Simulation summary

[DFT (r2SCAN)] MoFeP (space group Pnma, no. 62) (remark: the magnetic order is undecided): maximum atomic magnetic moment μ_max = 0.44 Bohr magnetons, saturation magnetization = 0.00 T, abs((N_↑ − N_↓)/(N_↑ + N_↓)) at E_F = 0.00 %, magnetic energy difference ΔE = E_other − E_FM (lowest-energy other order) = -4 meV per magnetic atom
[DFT (r2SCAN)] Mg7V8O15 (space group Immm, no. 71): maximum atomic magnetic moment μ_max = 2.12 Bohr magnetons, saturation magnetization = 0.00 T, magnetic energy difference ΔE = E_other − E_FM (lowest-energy other order) = -312 meV per magnetic atom
[DFT (r2SCAN)] HfCo2Zn (space group Fm-3m, no. 225): maximum atomic magnetic moment μ_max = 1.18 Bohr magnetons, saturation magnetization = 0.00 T, abs((N_↑ − N_↓)/(N_↑ + N_↓)) at E_F = 0.00 %, magnetic energy difference ΔE = E_other − E_FM (lowest-energy other order) = -68 meV per magnetic atom
[DFT (r2SCAN)] Co4Al3Ge (space group Im-3m, no. 229): maximum atomic magnetic moment μ_max = 0.76 Bohr magnetons, saturation magnetization = 0.00 T, abs((N_↑ − N_↓)/(N_↑ + N_↓)) at E_F = 0.00 %, magnetic energy difference ΔE = E_other − E_FM (lowest-energy other order) = -12 meV per magnetic atom
[DFT (r2SCAN)] SnTaS4 (space group P3m1, no. 156): maximum atomic magnetic moment μ_max = 0.37 Bohr magnetons, saturation magnetization = 0.00 T, magnetic energy difference ΔE = E_other − E_FM (lowest-energy other order) = -14 meV per magnetic atom
[DFT (r2SCAN)] RbFe12Co14Ga4 (space group P3m1) (remark: the magnetic order is undecided): maximum atomic magnetic moment μ_max = 3.10 Bohr magnetons, saturation magnetization = 1.68 T, abs((N_↑ − N_↓)/(N_↑ + N_↓)) at E_F = 6 %, magnetic energy difference ΔE = E_other − E_FM (lowest-energy other order) = 0.0 meV per magnetic atom
[r2SCANh] CeAl2N3 (space group Cmc21) (remark: the magnetic order is undecided): maximum atomic magnetic moment μ_max = 0.93 Bohr magnetons, saturation magnetization = 0.00 T, magnetic energy difference ΔE = E_other − E_FM (lowest-energy other order) = -1 meV per magnetic atom
[DFT (r2SCAN)] Zr3NbMoMnGe3 (space group Immm, no. 71): maximum atomic magnetic moment μ_max = 3.66 Bohr magnetons, saturation magnetization = 0.00 T, abs((N_↑ − N_↓)/(N_↑ + N_↓)) at E_F = 0.00 %, magnetic energy difference ΔE = E_other − E_FM (lowest-energy other order) = -60 meV per magnetic atom